Calculated properties

- Mn3Ni6InGa2 (space group P-3m1): PBE mean atomic volume 12.8 Å³ per atom